amorphous-phase AlOF, reaction Al* + F* + HCl(g) → AlCl* + HF(g) at a top Al atom (originally bonded to 4 F and 2 O), restructured surface, 1.39 nm² supercell; rev-vdW-DF2//r2SCAN+rVV10 (remark: not checked against measurements; one site of one small amorphous model); energy of reaction for ligand uptake 0.26 eV
ScF3(100) at its sixfold site, reaction Sc(acac)* + F* + Hacac(g) → Sc(acac)2* + HF(g) at a top Sc atom (originally bonded to 6 F), 1.62 nm² cell; ωB97M-V//r2SCAN+rVV10 (remark: not checked against measurements; a state may be metastable; crowded by its periodic images); energy of reaction for ligand uptake -0.01 eV
NiF₂(110) slab, reaction Ni(CH3)* + F* + CH4(g) → Ni(CH3)2* + HF(g) at a top Ni atom (originally bonded to 5 F), 1.20 nm² surface cell; r2SCAN+rVV10 (remark: not checked against measurements; includes a rearrangement of the surface); energy of reaction for ligand uptake 2.26 eV
MgF₂(110) slab, reaction Mg* + F* + H2(g) → MgH* + HF(g) at a top Mg atom (originally bonded to 5 F), 1.58 nm² surface cell; rev-vdW-DF2//r2SCAN+rVV10 (remark: not checked against measurements; a state may be metastable); energy of reaction for ligand uptake 2.42 eV
β-ZrF₄ (100) facet, reaction Zr(CH3)* + F* + CH4(g) → Zr(CH3)2* + HF(g) at a top Zr atom (originally bonded to 6 F), 1.54 nm² surface cell; r2SCAN+rVV10 (remark: not checked against measurements); energy of reaction for ligand uptake 2.62 eV
HfF₄(100) slab, reaction Hf(CF3COO)* + F* + CF3COOH(g) → Hf(CF3COO)2* + HF(g) at a top Hf atom (originally bonded to 6 F), 1.52 nm² surface cell; rev-vdW-DF2//r2SCAN+rVV10 (remark: not checked against measurements); energy of reaction for ligand uptake -0.31 eV
fluorinated alpha-Al₂O₃(0001), 10.2 F/nm², reaction AlCl2* + F* + SiCl4(g) → AlCl3* + SiFCl3(g) at a top Al atom (originally bonded to 3 F and 3 O), restructured surface, 1.37 nm² supercell; r2SCAN+rVV10 (remark: not checked against measurements; a state may be metastable; the starting site has a lower form; the surface has many rebuilt forms, and lower ones may exist); energy of reaction for ligand uptake 0.08 eV
NiCl₂(101̄4) slab, reaction Ni(dmae)* + Cl* + Hdmae(g) → Ni(dmae)2* + HCl(g) (dmae = 2-dimethylaminoethoxide) at a top Ni atom (originally bonded to 5 Cl), 1.44 nm² surface cell; rev-vdW-DF2//r2SCAN+rVV10 (remark: not checked against measurements); energy of reaction for ligand uptake -0.21 eV